Computed values

According to HSE06, a Sr substitutional on Hf next to a Sr substitutional on Hf in hafnium oxide (#29) (charge -1, spin 1/2, about C1 symmetry, nucleus: Hf with 7 O at 2.02 to 2.29 Å, 3.99 Å from the atom with the most spin) (remark: the electron may be partly the host's own) has a Voronoi atomic spin population ρ of 0.011 electrons, a s contribution to the site's PAW-sphere spin magnetisation of 0.001 electrons, a site-projected net spin of p character (PAW sphere) of 0.003 electrons and a d-projected spin magnetization within the atom's PAW sphere of 0.007 electrons.